Formula  Symmetry  System  Functional  Remark  Result  experiment
HfZr3O8  P-42m  neutral Zr vacancy (site 2 of 2), 24-atom cell  DFT-PBE  -  average nearest-neighbor outward relaxation at the defect site 0.106 Å; greatest distance moved by any host atom 0.203 Å  -
ordered Ge0.2Si0.8  C2, #5  O(i)^0 defect, 30-atom cell  DFT-PBE  -  computed largest energy gap near the Fermi level 0.661 eV; computed E_LUMO − E_HOMO 0.661 eV  Ge0.2Si0.8 (alloy, amorphous): optical gap = 1.62 eV (film, hydrogenated (a-Si1-xGex:H), glow discharge)
In2GaAl2As5  Cm, #8  (010) facet, 6.2 Å film  HSE06@PBE  -  E_vac − E_CBM 4.5 eV  -
Ta3Ge5Si  C2  (001) surface, 6.8 Å film  DFT-r2SCAN  -  electron work function 4.4 eV  -
ZrRuSi  P-62m, #189  -  MACE-MPA-0 (machine-learned potential)  -  formation enthalpy -0.9 eV per atom  -
TiN  -  (110) facet, 9.0 Å film  DFT (LDA)  -  electron work function 3.5 eV  TiN (Fm-3m): work function = 3.74 eV
hexagonal NiTe  -  (10-10) facet, 13.8 Å film  DFT (LDA)  doubtful: it includes the strain energy of another functional's geometry  surface formation energy 0.7 J m⁻²  -
FeO  P42/mmc  (101) surface, 9.7 Å film  SevenNet-l3i5 (machine-learned potential)  not the ground state  surface formation energy 0.8 J m⁻²  -
ordered PtGe0.5Si0.5  Pmn2_1, #31  -  MACE-MPA-0 (machine-learned potential)  -  atomic volume 16 Å3/atom  -
ordered HgTe0.5Se0.5  P-4m2, #115  -  revPBE  -  computed bandgap 0.0 eV  -
Ti  -  (0001) film, about 9 Å thick  DFT-PBE  -  electron work function 4.4 eV  -
ordered Al0.25Ga0.75P  P-43m, #215  Al(P)^0 defect, 32-atom cell, from the pure elements  DFT-PBE  doubtful: it includes the strain energy of another functional's geometry  defect formation enthalpy ΔH_f 3.7 eV  -
InGa2Sb3  Imm2, #44  (100) facet, 4.4 Å film  DFT-PBEsol  -  ionization energy 4.8 eV  -
Zr3GeO8  P2/m, #10  -  DFT-PBEsol  -  mean nearest-neighbour (NN) distance of zirconium for a coordination number of 6 2.089 Å  -
1T-HfSe2  P-3m1, #164  two-dimensional (2D) nanosheet, 1 layer  r²SCAN+rVV10  -  ionization energy 5.8 eV  -
tetragonal chalcocite (Cu2S)  -  -  DFT-HSE06  -  computed bandgap 1.8 eV  Cu2S (phase not stated): band gap = 1.2 eV (0 K)
anduoite (RuAs2)  -  Co(Ru) defect, 1 in 8  DFT-PBE  doubtful  net spin magnetization integrated over the cell 1 μ_B  -
ordered WSe1.75S0.25  R3m, #160  two-dimensional (2D) nanosheet, 2 layers  r²SCAN+D3(BJ)  doubtful  ionization energy 5.1 eV  -
CdZnTe2  P-4m2  neutral O interstitial, 32-atom cell, from the pure elements  DFT-PBE  -  defect formation enthalpy ΔH_f -0.4 eV  -
MgSn2O5  Cmcm  -  DFT-PBE  doubtful: it includes the strain energy of another functional's geometry  formation enthalpy -1.7 eV per atom  -
MoPt2-type VNi2  -  (010) facet, 8.9 Å film  DFT-PBEsol  -  mean density of states in a window of roughly ±0.2 eV centred on E_F 1.314 states/eV per atom  -
laitakarite (Bi4Se3)  R-3m, #166  V(Bi)^0 defect (next to 6 Se), 28-atom cell  r²SCAN+D3(BJ)  doubtful  net spin magnetization integrated over the cell 0.491 μ_B; maximum local spin moment 0.055 μ_B  -
SnGe2S2O4  P1, #1  -  DFT-PBE  -  CBM effective mass 0.36 m_e  -
Sn2SSe3  Pc  sheet, 2 layers  HSE06@PBE  -  computed bandgap 1.5 eV  -
PtNiSi2  Pmn21  (100) surface, 3.5 Å film  DFT-PBE  -  electron work function 4.6 eV  -
1T-PtTe2  -  (10-10) facet, 3.5 Å film  AM05  -  surface formation energy 0.4 J m⁻²  -
m-ZrO2  -  (001) facet, 10.4 Å film  MACE-MPA-0+D3(BJ) (machine-learned potential)  -  surface formation energy 1.5 J m⁻²  ZrO2 (monoclinic, P21/c): mean surface energy = 1.9 J/m² (surface enthalpy, derived from experimental data)
Li2SnN2  P-3m1, #164  V(Sn)^0 defect, 45-atom cell, from the pure elements  DFT-r2SCAN  doubtful: it includes the strain energy of another functional's geometry  defect formation enthalpy ΔH_f 7.1 eV  -
Hf2Al3  Fdd2, #43  -  DFT-PBEsol  -  atomic volume 18 Å3/atom  -
RuRh  R-3m, #166  -  DFT-PBE  -  formation enthalpy 0.1 eV per atom  -
Zr2Si  I4/mcm, #140  -  DFT (LDA)  doubtful: it includes the strain energy of another functional's geometry  formation enthalpy -0.9 eV per atom  formation enthalpy = -50 kcal/mol (CuAl2 type, 298 K)
Au3In2Sb  C2/m, #12  (010) facet, 10.5 Å film  DFT-PBEsol  -  electron work function 4.3 eV  -